B2GP-PLYP-D3(BJ)//ωB97X-D3(BJ) predicts that the Ta⁺ + O⁻ ion-pair channel in gas-phase electron–TaO collisions (remark: not checked against measurements; an atom's spin-orbit lowering may be too small) has a thermochemical reaction threshold ΔE(0 K) of 14.30 eV.
PBEsol predicts that the band of the Si-Si stretch of SiH3 bonded to Si (mixed with the motion of the slab's own bonds; 2 modes per cell) at the reacting site after the step Si2H6(g) → SiH3* + SiH3* (at the two atoms of one dimer (bare Si and bare Si)) on otherwise H-covered Si(001)-2×1 (2.4 nm² cell) (remark: the product may have lower forms) has an intensity-weighted harmonic frequency ΣI_iω_i/ΣI_i of 451 cm-1.
HISS gives near-interface Si_Ga plus H in an a-HfO2/a-InGa3Zn2O8 stack (at a depth of 3.0 Å in amorphous InGa3Zn2O8 from interface 1) (remark: one site in one model; not checked against measurements) a passivation reaction energy referenced to H2 molecules, with the Fermi level at mid-gap of amorphous InGa3Zn2O8 (negative = exothermic) of -2.22 eV.
LAK on r2SCAN geometries gives a Zn atom (neighbours O at 1.92, 1.97, 1.97 and 2.09 Å; nearest metal Zn at 2.89 Å; 2.38 Å from the defect) at interstitial H (charge 0; as H on metal; nearest metals Zn at 1.8 Å, Zn at 1.8 Å, Zn at 2.4 Å, Zn at 3.0 Å and Zn at 3.1 Å) in amorphous oxide of In and Zn in the atomic ratio 1:3 (remark: a learned potential made the glass; the structure isn't a minimum in HSE06; this form is never the stable one in HSE06) an integrated s spin density within the atom's PAW sphere of -0.003 electrons, a p contribution to the atom's net spin in its projector augmented-wave (PAW) sphere of -0.003 electrons and a local d spin magnetization in the PAW sphere of 0.002 electrons.
HSE06 predicts that interstitial Ni in Si2ON2 (Cmc21) (remark: a lower state may be missing; this method missed its lab check on levels) has a photoluminescence linewidth at 300 K for recombination of a valence-band hole with the defect in charge state 0 of 0.86 eV.
transition-state theory on rev-vdW-DF2//r2SCAN+rVV10 predicts that the reaction Hf-N-H* + WF6 → Hf-N-WF5* + HF (next cycle's ligand exchange; following N-H* + HfCl4 → N-HfCl3* + HCl and then N-HfCl3* + NH3 → N-HfCl2(NH2)* + HCl and then N-HfCl2(NH2)* + NH3 → N-HfCl(NH2)2* + HCl and then N-HfCl(NH2)2* + NH3 → N-Hf(NH2)3* + HCl; the grafted Hf is bonded to one N and two NH2 of the surface) on β-Si3N4(0001) surface with 6.0 NH2/nm² and 6.0 NH/nm² (1.50 nm² slab cell) (remark: r2SCAN+rVV10 missed its lab check on barriers; other bonds change too) has a log10 of the rate constant in s⁻¹ from an intermediate at 100 °C of 3.0, a log10 of the rate constant in s⁻¹ from an intermediate at 200 °C of 5.2, a log10 of the rate constant in s⁻¹ from an intermediate at 300 °C of 6.7 and a log10 of the rate constant in s⁻¹ from an intermediate at 400 °C of 7.7.
CCSD(T)//ωB97X-D3(BJ) gives the formation of IrF5 and HF from IrF6 and a free H atom via gas-phase abstraction (remark: the same calculation in ωB97M-V missed its lab check on transition metals' reaction enthalpies; a ground state's spin is unsure; strong spin-orbit coupling is left out) a reaction enthalpy ΔHr (298 K) of -252.3 kJ/mol.
HSE06-D3(BJ)//r2SCAN+rVV10 gives the reaction O-H* + RuCp2 → O-Ru(C5H5)* + CpH (first ligand exchange) on hydroxylated monoclinic HfO2(-111), with 2.3 terminal OH and 2.3 bridging OH per nm² (1.31 nm² cell) (remark: r2SCAN+rVV10 missed its lab check on barriers; the reference surface relaxed to a lower form) a forward reaction barrier from the adsorbed state of 2.11 eV, an apparent barrier referenced to separated reactants of 1.15 eV, a reverse barrier from the adsorbed products of 0.52 eV and an overall kinetic barrier for reaction and desorption (largest cumulative climb between any state and a later one) of 3.10 eV.
RPBE//rev-vdW-DF2 gives the reaction cyclo[C(CH3)(NCH3)N(CH3)Si]* → SiN(C(CH3)(NCH3))(CH3)* on Ir(111) (remark: not checked against measurements) an energy change of the surface reaction, each species adsorbed on its own of -0.60 eV.
scalar-relativistic MP2 predicts that an isolated pair of neutral Cr and Cs atoms (lowest electronic state found, relative to the separate atoms) (remark: not checked against measurements) has a two-body interaction energy at 0.4 Å separation of 3936.5 eV, a two-body interaction energy at 0.45 Å separation of 2839.9 eV, a two-body interaction energy at 0.5 Å separation of 2052.2 eV, a two-body interaction energy at 0.6 Å separation of 1111.4 eV, a two-body interaction energy at 0.7 Å separation of 653.3 eV and a two-body interaction energy at 0.8 Å separation of 410.3 eV.
HSE06 on r2SCAN geometries gives an In atom (bonded to 5 O; 3.82 Å from the defect) at interstitial H (charge -1; as H on metal; nearest metals Zn at 1.8 Å, In at 1.9 Å, Zn at 2.4 Å, In at 3.3 Å and Zn at 3.4 Å) in a-In–Ga–Zn–O with cation ratio In:Ga:Zn = 2:1:2 (remark: such values missed their lab check, which had only other elements; a learned potential made the glass; usually not the lowest form at this charge) a ¹¹⁵In quadrupole coupling C_Q (eQV_zz/h) of 201 MHz.
transition-state theory on ωB97M-V//r2SCAN+rVV10 gives the reaction O-H* + RuCpEt(CO)2 → O-Ru(C5H5)(CO)2* + C2H6 (RuCpEt(CO)2 = dicarbonyl(cyclopentadienyl)(ethyl)ruthenium) on hydroxylated monoclinic ZrO2(-111), with 4.5 bridging OH per nm² (1.33 nm² cell, gas at 10 Pa) (remark: r2SCAN+rVV10 missed its lab check on sticking probabilities; the saddle may be that of another motion; with estimated vibrations) a log₁₀ of the net reaction rate per surface site (s⁻¹) at 150 °C, side reactions ignored of -11.1, a log₁₀ of the net reaction rate per surface site (s⁻¹) at 250 °C, side reactions ignored of -9.2, a log₁₀ of the net reaction rate per surface site (s⁻¹) at 350 °C, side reactions ignored of -7.8 and a log₁₀ of the net reaction rate per surface site (s⁻¹) at 450 °C, side reactions ignored of -6.8.